Computed values

1. AgGa2PSe2 in No. 119: PBEsol (remark: doubtful: the gap is so narrow that the bands may be inverted) conduction-band effective mass 0.04 mₑ